Compound; Space group; System; Theory; Remark; Ionization energy [eV]
Mo1 Se1 Te1; P3m1; ultrathin sheet, 1 layer thick; rev-vdW-DF2; doubtful; 5.72
ordered WS0.25Se1.75; Cm; ultrathin sheet, N = 2 layers; r2SCAN+D3(BJ); doubtful; 5.01
hafnium oxide (HfO2); -; (100)-cut slab, ~10 Å thick, outermost O replaced by Se; DFT (PBEsol); -; 5.63
I-Cu2WS4; I-42m; sheet, 2 layers; DFT-LDA; -; 5.91
beta-Si3N4; P63/m; (0001) surface, 4.4 Å film; HSE06@PBE; -; 6.74
In2GaAl3N6; P31m; (10-10) surface, 14.8 Å film; DFT (PBE); -; 5.19
Br1 I1 Pb1; P3m1; ultrathin sheet, 1 layer thick; HSE06@PBE; doubtful; 7.06
LiZnP; F-43m; (110) surface, 18.3 Å film; DFT (PBE); -; 4.12
Hf3 S5 Se1; R3; ultrathin sheet, N = 3 layers; DFT (PBEsol); -; 6.18
C2 Si1 Zr1; R3m; (11-20) facet, 6.6-Å-thick slab; HSE06 hybrid DFT; -; 3.96
GST124 (GeSb2Te4); R3m; ultrathin sheet, 1 layer thick; rev-vdW-DF2; doubtful; 5.35
Al2 As3 Ga1; I-4m2; (1 0 0) facet, 6.0-Å-thick slab; TPSS; -; 5.26